Computed values

Formula	Symmetry	Case	Functional	Remark	Result
ordered Ba0.5Sr0.5RuO3	Amm2	point defect N_O (site 2 of 4), 1 in every 18 substituted	DFT (LDA)	-	density of electronic states g(E) within roughly 0.4 eV on either side of the Fermi level 0.557 states/eV per atom; largest on-site spin moment 0.001 Bohr magnetons
α-plumbic oxide	-	(100) facet, 10.1 Å thick	DFT-PBEsol	-	IP 7.75 eV
Co3Pd2	C2/m	(001) surface, 4.1 Å film	DFT-PBEsol	-	work function 4.54 eV
Al2CdSb4Sn	Cm	(010) facet, 6.7 Å thick	DFT-PBEsol	-	work function 4.91 eV
VMoB4	Pmmm	Ti substituting for V, 1 in 4	DFT-PBEsol	-	a 3.029 Å; b-axis lattice constant 3.111 Å; unit-cell edge length c 5.248 Å; average distance from the dopant site to its 12 nearest neighbors 2.340 Å; per-atom volume change ΔV/V0 0.866 %
CoHfNiSi2	I-4m2	-	DFT (LDA)	-	density of electronic states g(E) within roughly 0.2 eV on either side of the Fermi level 0.785 states/eV per atom; DOS spin polarization near EF 1.11 %; largest on-site spin moment 0.072 Bohr magnetons
IrSn2	Fm-3m	(111) facet, 7.3 Å thick	MACE-MPA-0 (machine-learned potential)	-	surface energy 0.72 J m⁻²
ordered RbCaAs0.5Sb0.5	P4mm	neutral point defect As_Sb, referenced to the elemental phases, 24 atoms per supercell, biaxial ε∥ = +1.5% in (001)	PBE+D3	doubtful: it includes the strain energy of another functional's geometry	E_form -0.34 eV